Formula  Space group  Functional  Average distance from the Nb site to its 4 nearest neighbors [Å]
monoclinic NbHfSi<sub>4</sub>C<sub>6</sub>  Cm, #8  r2SCAN meta-GGA  2.100